DFT results

We ran r2SCAN on Sn migration by the vacancy mechanism in NbN (P-6m2) (on N's site, paired with a vacancy of N) and found that its Bader charge on Sn in the most stable configuration is -0.62 e, its magnetic moment of the tin atom in the minimum-energy configuration is 0 Bohr magnetons, its ground-state relaxation volume is 21.9 Å^3, its minimum Sn-Nb distance in the ground state is 2.45 Å and its minimum Sn-N distance in the ground state is 3.02 Å.
When vacancy-mediated Sn diffusion in Re (P6_3/mmc) (substituting for Re, as a complex with a vacant Re site) is calculated with r2SCAN, the Bader charge on Sn at the saddle point is 0.33 e, the transition-state tin magnetic moment is 0 Bohr magnetons, the relaxation volume ΔV_rel at the transition state is 1.6 Å^3 and the closest Sn-Re contact in the saddle-point configuration is 2.77 Å.
We ran r2SCAN on the F(O)–K(Sn) pair in romarchite (SnO) (defect charge of 0) and found that its average Bader charge of 2 Sn atoms 3.9 Å from the defect center is 1.32 e, its average Bader charge of 2 Sn atoms 4.7 Å from the defect center is 1.30 e, its Bader charge of one Sn atom 4.8 Å from the defect center is 1.31 e and its average Bader charge of 2 O atoms 5.2 Å from the defect center is -1.31 e.
We ran r2SCAN on an extra Sn atom in organosilicate glass (SiCOH) with one methyl group to three Si (charge 0, mean over cells) (remark: the glass is a bond-switching model) and found that its Bader charge of Sn at the start of migration is 0.93 e, its total spin moment at the initial state (IS) of the hop is 0.0 Bohr magnetons, its nearest-neighbour distance of Sn in the initial state of migration is 1.77 Å and its network deformation energy of the glass in the initial configuration of the diffusion hop is 4.94 eV.
We ran r2SCAN on vacancy-mediated Sn diffusion in Ti3SiC2 (P6_3/mmc) (substituting for Si, as a complex with a vacant Si site) and found that its Bader charge on Sn at the saddle point is -0.98 e, its transition-state tin magnetic moment is 0.03 Bohr magnetons, its relaxation volume ΔV_rel at the transition state is 9.9 Å^3, its closest Sn-Ti contact in the saddle-point configuration is 2.58 Å, its closest Sn-Si contact in the saddle-point configuration is 2.61 Å and its closest Sn-C contact in the saddle-point configuration is 3.26 Å.
When the Sn(Hf)–Cu(i) pair in monoclinic HfO2 (charge +3, atom: Sn with 7 O at 2.03 to 2.39 Å, part of the defect) is calculated with r2SCAN, the Sn Bader charge q (ground state) is 2.57 e.
When amorphous Si4O5N2 with one added Sn atom (for q = +1, averaged over cells with only the lowest-energy site of each counted) is calculated with r2SCAN (remark: a learned potential made the glass; charge or spin leaves the guest in some cells), the net Bader charge of Sn is 1.06 e and the total spin moment of the cell is 1 Bohr magnetons.
When a Sn(Ir) center in IrAl (Pm-3m) is calculated with r2SCAN, the Sn Bader charge is -0.29 e, the Sn magnetic moment is 0 Bohr magnetons, the relaxation volume is 10.6 Å^3, the closest Sn-Al contact is 2.71 Å and the closest Sn-Ir contact is 2.97 Å.
We ran r2SCAN on a Sn(Pt) center in PtAl2 (Fm-3m) and found that its Sn Bader charge is -2.41 e, its Sn magnetic moment is 0 Bohr magnetons, its relaxation volume is 12.7 Å^3 and its closest Sn-Al contact is 2.76 Å.
When a Sn(Hf) center in HfN (Fm-3m) is calculated with r2SCAN, the Sn Bader charge is 1.72 e, the Sn magnetic moment is 0 Bohr magnetons, the relaxation volume is 4.6 Å^3 and the closest Sn-N contact is 2.27 Å.
We ran r2SCAN on a Sn(Si) center in RhSi (Pnma) and found that its Sn Bader charge is 0.76 e, its Sn magnetic moment is 0 Bohr magnetons, its relaxation volume is 9.4 Å^3, its closest Sn-Rh contact is 2.57 Å and its closest Sn-Si contact is 2.76 Å.
We ran r2SCAN on r2SCAN+rVV10 geometries on a Sn atom (in C2H7O3Sn; bonded to 3 O, and to 2 O of the surface) of the adsorbed product of the step O-Sn(OMe)3* + H2O → O-Sn(OH)(OMe)2* + MeOH (earlier: Sn(OMe)4 monomer binds at O-H and loses OMe as MeOH) on hydroxylated wz-ZnO(0001) (5.6 μ-OH nm⁻²) (adsorbed at a surface density of 0.92 × 10¹⁴ per cm²) (remark: the slab has an unscreened polarization field; the product may have lower forms) and found that its ground-state QTAIM charge of Sn is 2.44 e, its QTAIM charge of Sn in the presence of the core hole, including the hole's charge is 2.72 e and its gain in QTAIM electron population of the adsorbate due to the core hole (exaggerates the charge transfer) is 0.39.
We ran r2SCAN on vacancy-mediated Sn diffusion in Ni3Si (Pm-3m) (begun from Sn on an Ni site and an Ni vacancy, lowest pair configuration with Sn relocated to an Si site) and found that its Bader charge on Sn in the most stable configuration is 0.63 e, its magnetic moment of the tin atom in the minimum-energy configuration is 0 Bohr magnetons, its ground-state relaxation volume is 7.5 Å^3, its minimum Sn-Ni distance in the ground state is 2.45 Å and its minimum Sn-Si distance in the ground state is 2.64 Å.